First-principles data

With PBEsol, we obtain for perovskite-structured CaHfO$_3$ (biaxially strained (110) film, ε = -2%, Pnma structure, pseudocubic axes a$_{pc}$ ≤ b$_{pc}$) (remark: the same calculation in r2SCAN+rVV10 missed its lab check; r2SCAN+rVV10 missed a lab check of how strain shifts anatase's soft mode) a soft-mode frequency along a of 168 cm-1, a soft-mode frequency along b of 168 cm-1, a soft-mode frequency along c of 88 cm-1, a soft-mode share of the ionic permittivity along a of 0.10, a soft-mode share of the ionic permittivity along b of 0.10 and a soft-mode share of the ionic permittivity along c of 0.13.
With ωB97M-V//ωB97X-D3(BJ), we obtain for the reactant complex of the gas-phase abstraction RhCl3 + SiH3 → RhCl2 + SiH3Cl (doublet) (remark: not checked against measurements; a ground state's spin is unsure) an enthalpy at 298 K relative to the separated reactants of -267.9 kJ/mol.
Calculations on one O adatom on unsupported puckered single-layer SnSe with r²SCAN+rVV10 (remark: a further charge may be stable) yield a most stable charge with Fermi level in mid gap of 0.00 e.
With HSE06 on r²SCAN geometries, we obtain for a Ga atom (bonded to 4 O; 2.44 Å from the defect) at interstitial H (charge +1; as a hydroxyl; nearest metals Ga at 2.4 Å, In at 2.5 Å, Ga at 2.6 Å, In at 2.7 Å and Ga at 2.8 Å) in indium gallium oxide (amorphous, 1 In per 2 Ga) (remark: such values missed their lab check; a learned potential made the glass) a quadrupole coupling C_Q of ⁷¹Ga of -8.0 MHz.
With r²SCAN+rVV10//rev-vdW-DF2, we obtain for C$_6$H$_6$ adsorbed on Mo(111) (surface cell area 1.55 nm²) (remark: not checked against measurements) a mean adsorption energy per adsorbate (negative if bound) (0.6 per nm²) of -2.24 eV, a mean adsorption energy per adsorbate (negative if bound) (1.3 per nm²) of -2.30 eV, a mean adsorption energy per adsorbate (negative if bound) (1.9 per nm²) of -2.36 eV and a mean adsorption energy per adsorbate (negative if bound) (2.6 per nm²) of -1.89 eV.
With r2SCAN, we obtain for near-interface oxygen vacancy in a-ZrO$_2$/a-Al$_2$O$_3$ (distance to interface 2 = 5.2 Å, in a-Al$_2$O$_3$, Al coordination number 3) (remark: one site in one model; a metastable level in HSE06; a lower structure may be missing; the same calculation in HSE06 missed its lab check) a transition level above valence band of amorphous ZrO2 (+2/+1) of 3.33 eV.
Calculations on the band of the Si-Si stretch of SiH3 bonded to Si (mixed with the Si-Si stretch of SiH2 bonded to two Si; motion of the slab's own bonds; one mode per cell) at the reacting site after the step Si2H6(g) → Si2H5* + H* (at an adatom and the nearest rest atom (bare Si and bare Si)) on clean Si(111)-2×2 with adatoms (cell area 1.5 nm²) with rev-vdW-DF2 (remark: the product may have lower forms) yield a mean length of the stretching bonds of 2.353 Å.
With LAK on r²SCAN geometries, we obtain for an O atom (bonded to 3 In; 3.34 Å from the defect) at interstitial H (charge -1; as H on metal; nearest metals Ga at 1.6 Å, Zn at 1.7 Å, In at 3.3 Å, Ga at 3.4 Å and In at 3.4 Å) in a-InGaZnO$_4$ (low density, 5.24 g/cc) (remark: such values missed their lab check; a learned potential made the glass; usually not the lowest form at this charge) a quadrupole coupling C_Q of ¹⁷O of 4.43 MHz.
Calculations on the reaction Ru(PhEt)(Et-chd·H)* + H2 → Ru(Et-chd·H)(H2)* + PhEt (with further changes of bonds) on methylated amorphous SiO2 (a model of SiOCH), with 2.8 Si-CH3 and 1.4 OH per nm², carrying the product of O-H* + Ru(PhEt)(Et-chd) → O-Ru(PhEt)(Et-chd·H)* (1.45 nm² cell, gas at 10 Pa) with transition-state theory on optB88-vdW//r²SCAN+rVV10 (remark: not checked against measurements; a structure isn't fully relaxed; one patch of a glass that a learned potential made; other bonds change too; the slab may have a lower form; with estimated vibrations) yield a Arrhenius activation energy of desorption of the gaseous product (250 °C) of 0.59 eV and a log10 of the rate constant of desorption of the gaseous product in s⁻¹ (250 °C) of 11.2.
Calculations on oxygen vacancy in amorphous In–Ga–Zn–O (In:Ga:Zn = 1:1:2) (realization no. 5 of the 162-atom cell, electron chemical potential at the CBM, atomic reference ½O$_2$) with HSE06 (relaxed in HSE06) (remark: a learned potential made the glass; not checked against measurements) yield a lowest formation energy plus long-range migration barrier (charge +2) of 4.15 eV.
Calculations on the reaction OH(surface) + HCl(g) → Cl(surface) + H2O(g) on hydroxylated β-Ga$_2$O$_3$(010) surface (5.8 terminal OH nm⁻², 5.8 bridging OH nm⁻²) after substitution of Cl for 2.9 OH nm⁻² (1.37 nm² surface cell) with HSE06//r²SCAN+rVV10 (remark: not checked against measurements) yield a mean reaction energy (from zero up to this coverage) of -0.58 eV and a mean reaction energy (from 0.7 per nm² up to this coverage) of -0.57 eV.
With r²SCAN+rVV10, we obtain for polar orthorhombic ZrO$_2$ (space group 29) with cation-site Sb at 12.5% and compensating O vacancies on 3.12% of the O sublattice (zero stress, single Zr$_{28}$Sb$_4$O$_{62}$ SQS, homogeneous polarization switching via the tetragonal phase) a mean travel of the anions relative to the cations of 0.431 Å and an effective charge of an anion over its travel of -1.88 e.
With CCSD(T)//ωB97X-D3(BJ), we obtain for the gas-phase ion-pair formation e⁻ + InMe2(OiPr) → InMe(OiPr)⁺ + CH3⁻ + e⁻ (remark: not checked against measurements) a thermochemical threshold energy at 0 K of 8.98 eV.
Calculations on intact adsorbed HCl on (2×2)-O/Ru(0001) (0.25 ML, hcp hollow) (surface coverage 0.99 nm⁻²) with r²SCAN on r²SCAN+rVV10 geometries (remark: at best metastable, as a reacted form is lower) yield a work function with the adsorbate of 4.90 eV.
With r²SCAN+rVV10, we obtain for charge-compensated Eu-doped tetragonal Hf$_{0.5}$Zr$_{0.5}$O$_2$ (P42/nmc) with Eu on 6.25% of cation sites and vacancies on 1.56% of O sites (unstressed, disorder represented by a single Hf$_{15}$Zr$_{15}$Eu$_2$O$_{63}$ quasirandom cell) a mean Born effective charge of Eu of 4.05 e, a mean Born effective charge of Hf of 5.26 e, a mean Born effective charge of Zr of 5.37 e and a mean Born effective charge of O of -2.66 e.
With transition-state theory on r²SCAN+rVV10, we obtain for bis(acetylacetonato)dioxomolybdenum adsorbed on a full inhibitor layer of acetylacetone (enol) (bound by Hacac + NH2* → C5H7O2* + NH3; 3.4 per nm²) on a-Si$_3$N$_4$ with 4.3 NH$_2$/nm² and 4.3 NH/nm² (1.16 nm² supercell, gas pressure 10 Pa) (remark: not checked against measurements; crowded by its periodic images; one patch of a glass that a learned potential made; the slab has a lower form; with estimated vibrations) a log10 of the equilibrium fractional coverage by the intact molecule, ignoring reactions (250 °C) of -5.0.